compound, symmetry, system, method, remark, result
MnTaRb₂F₆, Fm-3m, -, PBEsol, without LO-TO splitting, ω_max(Γ) 411 cm⁻¹
BaMgZnGa2, I-4m2, -1% uniaxial strain along [110], PBEsol, -, cell volume per atom 22.9 Å³ per atom
Sn₃RhLa, I4mm, -, HSE06, -, formation enthalpy -0.79 eV per atom
SnHgAg₂S₂Te₂, C2, -, MACE-MPA-0 (machine-learned potential), -, formation enthalpy -0.20 eV per atom
ScTiCu₄SiAl, P4/mmm, -, r2SCAN, -, cell volume per atom 13.6 Å³ per atom
InB₃N₄, P-43m, -, r2SCAN, doubtful, mh* (harmonic average over directions) 0.914 m0
FeLu₂KSe₆, R-3, -, PBEsol, -, lowest q = 0 optical phonon frequency ν_opt (minus sign if imaginary) 14.69 cm⁻¹
L12 AlCu₃, -, -, LDA+SOC, -, mean density of states in a window of roughly ±0.4 eV centred on EF 0.297 states/eV per atom
Hg2Mg3S5, R3m, -, PET-OMat-S (machine-learned potential), -, lowest q = 0 optical phonon frequency ν_opt (minus sign if imaginary) 22.67 cm⁻¹
CsCaAt3, P63/mmc, -, r2SCAN+D3(BJ)-ATM, -, mh* (harmonic average over directions) 0.839 m0
CuRh₂Ir₂, Cm, -, r2SCAN+SOC, -, cell volume per atom 13.6 Å³ per atom
Li2TlBiBr6, R-3, -, PET-OMat-S (machine-learned potential), -, lowest q = 0 optical phonon frequency ν_opt (minus sign if imaginary) 28.06 cm⁻¹
GaCs₄I₅, I4, -, RS-DDH+SOC, -, calculated band gap 5.27 eV
LuWN3, P21/m, -, PET-MAD-S 1.6 (machine-learned potential), -, lowest q = 0 optical phonon frequency ν_opt (minus sign if imaginary) 78.51 cm⁻¹
SrAlPt2Sn, I-4m2, -, LDA, -, mean density of states in a window of roughly ±0.2 eV centred on EF 0.461 states/eV per atom
NiFe₃PdCr, R3m, -, r2SCAN, -, volumetric mass density 8.098 g/cm^3; mean NN distance 2.512 Å; unit-cell parameter a 4.844 Å; length of lattice vector c 11.65 Å; average nearest-neighbor distance around Ni (CN = 6) 2.392 Å; average nearest-neighbor distance around Fe (CN = 6) 2.412 Å
Ge₃C, P6₃mc, -, PET-MAD-S 1.6 (machine-learned potential), without LO-TO splitting, ω_max(Γ) 638 cm⁻¹
WNi2, P6/mmm, -, PBEsol, -, lowest q = 0 optical phonon frequency ν_opt (minus sign if imaginary) 106.8 cm⁻¹
RbIBr₂, R-3m, -, PBEsol, without LO-TO splitting, ω_max(Γ) 163 cm⁻¹
WC-type MoN, -, -, r2SCAN, -, mean density of states in a window of roughly ±0.2 eV centred on EF 0.533 states/eV per atom; Fermi velocity averaged over the Fermi surface 6.464 10⁵ m/s
RhGeO₄, Cmmm, -, r2SCAN, -, unit-cell parameter a 6.314 Å; b 6.325 Å; length of lattice vector c 2.980 Å; volumetric mass density 6.685 g/cm^3; mean NN distance 1.903 Å; shortest bond length from Rh to its first coordination sphere 1.960 Å
HgPt₂Fe, P4/mmm, at the lattice parameters of FePt₂Zn, optB88-vdW, -, mean density of states in a window of roughly ±0.2 eV centred on EF 0.573 states/eV per atom; Fermi velocity averaged over the Fermi surface 4.925 10⁵ m/s; spin polarization ratio near the Fermi energy -50.62 %; largest on-site spin moment 2.820 μ_B
ilmenite-type MnNiO3, R-3, -2% biaxial strain in the (0001) plane, HSE06+BSE, -, binding energy E_bind of the lowest momentum-direct exciton 0.991 eV; excitation energy of the lowest-lying bright excitonic state 2.612 eV; refractive index at 589 nm including excitonic effects 2.838
Ca₂C₃, Pnnm, -, PET-OMat-S (machine-learned potential), -, cell volume per atom 17.4 Å³ per atom
face-centered tetragonal In, -, +1% [001] uniaxial strain, BLYP, doubtful, strain energy Es 0.119 meV per atom; uniaxial normal stress (compression negative) 0.063 GPa
Mo₂GaInO₈, P-3m1, -, HSE06, -, calculated band gap 4.12 eV
In₅Al₇Ru₄, Cm, -, PBEsol, -, cell volume per atom 18.9 Å³ per atom
Bi₂OS₂, Ibam, -, r2SCAN, -, cell volume per atom 22.2 Å³ per atom
ZnCuSr₂, R3m, -, PBEsol, -, electrical resistivity at 300 K 15.1 uOhm cm
Sc₃As₂S, P-3m1, "biaxial ε∥ = +3.6%, (0001) plane", HSE12, -, calculated band gap 0.00 eV
AlInPAs, P3m1, -3% [1-100] uniaxial strain, PBEsol, -, calculated band gap 1.05 eV
Ge₇C, Cm, -, LDA, -, formation enthalpy 0.34 eV per atom